Computed values

At the HSE06 level, Ag$_2$MgGeS$_4$ (space group I$\bar{4}$2m, No. 121) shows a volume of 19.7 Å³/atom.
At the PBEsol level, Sr$_2$Fe$_2$BiSbN (space group Cm, No. 8) shows a volume of 21.6 Å³/atom.
According to PBEsol, CaCoRuGe$_2$ (space group I$\bar{4}$m2, No. 119) has a volume of 16.8 Å³/atom.
According to HSE06, AgHg$_2$GaTe$_4$ (space group I$\bar{4}$2m, No. 121) (-0.75% (001) biaxial strain) has a volume of 32.9 Å³/atom.
At the TPSSh level, CaSb (space group P6$_3$/mmc, No. 194) (+1.5% (0001) biaxial strain) shows a volume of 33.5 Å³/atom.
At the PBEsol level, Mn2S3 (space group R-3c) shows a volume of 14.5 Å³/atom.
At the r2SCAN level, W$_2$Mo$_2$P$_5$As$_3$ (space group Cm, No. 8) (1.5 GPa) shows a volume of 15.5 Å³/atom.
According to PBEsol, InGeO$_3$ (space group P$\bar{3}$1m, No. 162) has a volume of 14.6 Å³/atom.